hexagonal Sc6Se2Zn (space group P-62m), same cell size and shape as Sc6ZnTe2 | DFT (PBEsol) | electronic DOS in a window of about ±0.2 eV centered on the Fermi energy: 1.394 states/eV per atom
cubic AuSc (space group Pm-3m) | SCAN | electronic DOS in a window of about ±0.2 eV centered on the Fermi energy: 0.559 states/eV per atom | average vF: 6.734 10⁵ m/s